Ga₂Al₅P₄Bi₃ (space group R3m, no. 160); r2SCAN; a: 4.122 Å; unit-cell parameter c: 71.34 Å; density ρ: 4.865 g/cm^3; mean nearest-neighbor separation: 2.461 Å
Y₃TiN (space group Pm3̄m, no. 221); PBEsol; bulk modulus B: 85 GPa
Ti₃Mo₅ (space group Cmmm, no. 65); PET-MAD-S 1.6 (machine-learned potential); formation energy per atom: -0.11 eV/atom
Rb2MnI4 (space group I4/mmm); TASK (remark: not the ground state); magnetic moment: 0.71 μB/atom
RhPt₃ (space group Pm3̄m, no. 221), +2.4% (001) biaxial strain; HSE06; computed electronic band gap: 0.00 eV
La₃Ag₃Sb₄ (space group I4̄3d, no. 220); PET-OMat-S (machine-learned potential); formation energy per atom: -0.79 eV/atom
BeHgCuSe₃ (space group Imm2, no. 44), lattice fixed to that of BeHgCuS₃; r2SCAN; mean nearest-neighbor separation: 2.243 Å
Ga₂Al₄As₃Sb₃ (space group P3m1, no. 156); PBEsol; cell volume per atom: 26.0 Å3/atom
C₄H₂₀B₄F₂N₂O₆ (space group P1̄, no. 2), at 3 GPa; r2SCAN+D3(BJ)-ATM+SOC (remark: doubtful); orientationally averaged effective hole mass (harmonic average): 5.603 m0
ScRu2As2 (space group I4/mmm), on the lattice of ScRu2P2; r2SCAN; mean nearest-neighbor separation: 2.436 Å; average of the 5 shortest interatomic distances from the As site: 2.304 Å
GaFe (space group Pm-3m); PBEsol; density ρ: 8.970 g/cm^3; mean nearest-neighbor separation: 2.472 Å; a: 2.854 Å; average of the 12 shortest interatomic distances from the Ga site: 2.599 Å
YCuPb (space group P6₃/mmc, no. 194); SevenNet-0 (machine-learned potential); lowest zone-center optical phonon frequency (negative if imaginary): -87.34 cm^-1
C₅H₅NO (space group P4₁2₁2, no. 92), at 4 GPa; HSE06+D3; ΔV/V: -16.68 %
RbAlS2 (space group P42/m); PBEsol; formation energy per atom: -1.28 eV/atom
GaB3N2As2 (space group Pmm2); PET-MAD-S 1.6+D3(BJ) (machine-learned potential); cell volume per atom: 14.5 Å3/atom
ScAg₅As (space group P4/mmm, no. 123), lattice fixed to that of ScPd₅As; MACE-MPA-0 (machine-learned potential); isotropic shear modulus μ (Hill approximation): 36.21 GPa; aggregate Young's modulus Y (VRH): 102.3 GPa; C11: 221.2 GPa; C12: 174.9 GPa; C13: 182.4 GPa; C33: 225.7 GPa
ZrMoNi₂Si₄ (space group P4mm, no. 99); BLYP; DOS near EF (about ±0.2 eV): 0.718 states/eV per atom
HfMnRhCo (space group F4̄3m, no. 216); PET-OMat-S (machine-learned potential); formation energy per atom: -0.42 eV/atom
Cr₄CoGaS₈ (space group F4̄3m, no. 216); PBEsol (remark: doubtful); cell volume per atom: 16.3 Å3/atom
Rb₂NaZnF₆ (space group I4/mmm, no. 139), lattice fixed to that of K₂NaZnF₆; PBEsol; bulk modulus B: 56 GPa
Ce2S2Te (space group P-3m1), on the lattice of Lu2S2Te; WC; magnetic moment: 0.40 μB/atom
Ba₃Al₂Ge₂ (space group Immm, no. 71); LDA; formation energy per atom: -0.54 eV/atom
ZrSiTe4 (space group Cmc21), at 1.5 GPa; r2SCAN+rVV10; cell volume per atom: 28.1 Å3/atom
Y2MnS4 (space group Fd-3m), +3% uniaxial strain along [001]; rSCAN; CBM effective mass: 0.30 m0